First-principles data

According to r²SCAN, the Ag16B8Ga7S32Y(1 0 0) surface (I-4) (remark: perhaps lowered by a distortion) has a surface energy of 0.72 J/m2.